DFT results

GGA-PBEsol run on Al2As4BGa [R3m, rhombohedral], neutral vacancy on the Al sublattice (site 1 of 2), supercell of 32 atoms (remark: doubtful) finished: M_tot per cell = 0.945 Bohr magnetons
HSE run on Ga3AlPSb3 [P3m1], (11-20) surface, 8.4 Å film finished: calculated lowest direct band-gap energy E_dir = 1.815 eV
r²SCAN run on Cu3PdPt2 [P4/mmm, tetragonal] finished: lattice parameter a = 2.752 Å, cell parameter along the c axis = 10.62 Å
r2SCAN+SOC run on (100)-oriented In3Sc2 surface [P4/m, tetragonal], thickness t = 10.6 Å finished: vacuum work function = 3.8 eV
LDA run on (311)-oriented Ir surface, thickness t = 10.4 Å finished: vacuum work function = 5.4 eV; vs experimental value: Ir (fcc, Fm-3m): work function = 5.3 eV (polycrystal)
r2SCAN+D3(BJ)-ATM run on InO4P [I41/amd, tetragonal], Sn substitutional on In, 1/6 substitution (remark: doubtful: the moment doesn't fit the electron count, so bands are partly filled on this k-mesh) finished: M_tot per cell = 0.778 Bohr magnetons, maximum spin magnetic moment on a single atom = 0.273 Bohr magnetons
GGA-PBEsol run on V4Ru4Ni5 [I4/m] finished: average DOS within approximately ±0.4 eV of the Fermi level = 0.985 states/eV per atom, GH = 98.48 GPa, polycrystalline Young's modulus (Hill) = 261.2 GPa, elastic modulus C11 = 346.2 GPa, elastic modulus C12 = 194.8 GPa, elastic modulus C13 = 212.3 GPa
GGA-PBEsol run on In6BiSb2Se3 [C2/m] (remark: doubtful: the cell and its end members may not have kept one structure) finished: ΔE_mix vs. P4/mmm In2SbSe and P4/mmm In2BiSe = 0.084 meV per atom
LDA run on (100)-oriented CaPt2ScTi surface [I-4m2, tetragonal], thickness t = 8.7 Å finished: average DOS within approximately ±0.2 eV of the Fermi level = 1.195 states/eV per atom
PET-OMAD-S (machine-learned potential) run on Mg2RhSi [P63/mmc, hexagonal] finished: E_form = -0.6 eV/atom
HSE run on CuTi3 [P4/mmm, tetragonal], neutral vacancy on the Ti sublattice (next to 4 Cu and 8 Ti), supercell of 32 atoms (remark: doubtful: the average over energy may be far from the value at the Fermi level itself, and can even change the other way) finished: average DOS within approximately ±0.4 eV of the Fermi level = 0.665 states/eV per atom
r²SCAN run on BCo2GeY, slab cut parallel to the (100) plane, about 7 Å thick, orientation given in the ordered crystal's axes, with copper in place of the outermost cobalt finished: calculated electronic band gap = 0.0 eV
r2SCAN+D3(BJ)-ATM run on Hg2S6TeZn5 [R3m, rhombohedral], Bi substitutional on S (site 2 of 6), 1/18 substitution (remark: doubtful: it includes the strain energy of another functional's geometry) finished: energy of substitution = 2.0 eV
GGA-PBEsol run on (11-20)-oriented INaO6Pd surface [P312, trigonal], thickness t = 7.7 Å finished: ionization energy = 6.5 eV
PET-OMAD-S (machine-learned potential) run on Zr12In2BiSb [Fm-3] finished: E_form = -0.3 eV/atom
HSE run on RhSn2 [I4/mcm, tetragonal], Zr substitutional on Rh, 1/8 substitution finished: average DOS within approximately ±0.4 eV of the Fermi level = 0.336 states/eV per atom
SevenNet-l3i5 (machine-learned potential) run on Ge2Hf3 [P4/mbm, tetragonal], Pt substitutional on Ge, 1/12 substitution finished: energy of substitution = -0.3 eV
r2SCAN+D4 run on S3Sb2Se [Cm, monoclinic] (remark: doubtful: it includes the strain energy of another functional's geometry) finished: ΔE_mix vs. C2/m SbSe2 and C2/m SbS2 = -1.462 meV per atom
GGA-PBEsol run on hexagonal B2V finished: lattice parameter a = 2.981 Å, cell parameter along the c axis = 2.988 Å; vs experimental value: a = 3.006, c = 3.056 Å
HSE06+D3(BJ) run on Pt4S2Se3Te3 [P1, triclinic], neutral interstitial S, relative to the pure elements, supercell of 24 atoms (remark: doubtful: it includes the strain energy of another functional's geometry) finished: energy of formation = 0.6 eV
mBJ run on CdO6Zn5 [Cm, monoclinic], N substitutional on O (site 5 of 6), 16.7% N doping finished: calculated maximum bandgap in the neighbourhood of the Fermi energy = 1.307 eV, calculated occupied-unoccupied gap = 0.000 eV
PET-OMAD-S (machine-learned potential) run on Mo5W3 [Pmm2, orthorhombic], Nb substitutional on Mo (site 3 of 5), 1/20 substitution finished: energy of substitution = -0.3 eV
HSE run on BaSI [C2/m] finished: atomic volume = 37 Å³/atom
LDA run on (110)-oriented Al8Au surface [I4/mmm, tetragonal], thickness t = 12.0 Å finished: vacuum work function = 4.6 eV